Li₂AgF₄ (space group I4/mmm) was studied in r²SCAN, where its atomic volume equals 17.1 A^3/atom. Within r²SCAN+U, Na₄FeOF₄ (space group P-1) is found to have an E_form of -2.59 eV/atom. Within r²SCAN+rVV10, Bi₂Sn₂Se₂S₃ (space group Pnma) is found to have a calculated electronic band gap of 0.93 eV. Within r²SCAN+U, MgNiTc₂O₆ (space group R3) is found to have an E_form of -1.90 eV/atom.